Simulation summary

| formula | symmetry | case | theory | remark | highest-frequency Γ mode without LO–TO splitting [cm^-1] |
|---|---|---|---|---|---|
| LiCuZn₂ | P6₃/mmc | - | PET-MAD-S 1.6 (machine-learned potential) | without LO-TO splitting | 407 |
| B2 CoAl | - | [110], [001] shear strain component = +1.2% | PET-MAD-S 1.6 (machine-learned potential) | without LO-TO splitting | 362 |